Simulation summary

BeO(11-20)/LiF(100) heterojunction / r2SCAN+rVV10 with HSE06 band edges / VBM of BeO relative to LiF 1.78 eV / CBM of BeO relative to LiF -0.472 eV
BeO(10-10)/CsO(011) heterojunction / r2SCAN+rVV10 with HSE06 band edges / VBM of BeO relative to CsO -5.50 eV / CBM of BeO relative to CsO 0.867 eV
Li2Se(111) on top of MgI2(0001) / r2SCAN+rVV10 / ideal work of separation 0.231 J m-2 / minimum distance across the interface d_min 2.98 Å / interface dipole Δ 0.292 eV
BeAl2O4(101) on top of MgSiN2(010) / r2SCAN+rVV10 / ideal work of separation 2.27 J m-2 / minimum distance across the interface d_min 1.68 Å / interface dipole Δ -0.173 eV